First-principles data

| Formula | Case | Method | Remark | Result |
|---|---|---|---|---|
| reaction Mo(CH2CHCH2)Cp(CO)2* → Mo(CH2CHCH2)Cp(CO)* + CO* on Mo(110) precovered with 1.7 (Cp) per nm² | 1.75 nm² cell | optB88-vdW//rev-vdW-DF2 | the same calculation in rev-vdW-DF2 missed its lab check on clean surfaces' barriers; an adsorbed state may be short-lived | activation energy from the adsorbed reactant 0.43 eV |
| dissociation of adsorbed AlF3 into adsorbed AlF2 and F on Rh(111) | - | r²SCAN+rVV10//rev-vdW-DF2 | the same calculation in rev-vdW-DF2 missed its lab check; the slab's lower magnetic state isn't used | activation energy from the adsorbed reactant 1.20 eV; apparent activation energy relative to the gas-phase reactant -0.49 eV |